BF3 adsorbed on bare β-Si3N4(0001) (coverage 0.67 per nm², reacted: split into BF2 (on N and Si) and F (on Si), 1 B-F bond opened) was studied in rev-vdW-DF2//r2SCAN+rVV10 (remark: not checked against measurements; the surface is metastable, as it has a lower form; other products may be lower), where its reaction energy for chemisorption from the gas, with reaction at the surface (negative = exothermic) equals -3.89 eV.

EtOH adsorbed on bare anatase TiO2(001) (coverage 0.78 per nm², reacted: split into C2H5O (on Ti) and H (on O), 1 O-H bond opened) was studied in rev-vdW-DF2//r2SCAN+rVV10 (remark: the real surface's reconstruction is left out; the surface is metastable, as it has a lower form; other products may be lower), where its reaction energy for chemisorption from the gas, with reaction at the surface (negative = exothermic) equals -2.17 eV.

O3 on GaN(0001) where there are three Cl to every four outermost Ga atoms (coverage 0.95 per nm², reacted: 2 of its O on 1 Ga, Cl came loose from the slab, and in the surface 4 Ga-Cl bonds opened and 2 Ga-Cl bonds formed) was studied in RPBE-D3//r2SCAN+rVV10 (remark: not checked against measurements; the slab has an unscreened polarization field; other products may be lower), where its reaction energy for chemisorption from the gas, with reaction at the surface (negative = exothermic) equals 0.09 eV.

Within ωB97M-V//r2SCAN+rVV10, HBr on AlN(0001) with 75% of top Al sites capped by OH and 25% by H2O (coverage 1.00 per nm², reacted: split into Br (unbound) and H (on O), 1 Br-H bond opened) (remark: not checked against measurements; the slab has an unscreened polarization field; the surface is metastable, as it has a lower form; other products may be lower) is found to have a reaction energy for chemisorption from the gas, with reaction at the surface (negative = exothermic) of -0.91 eV.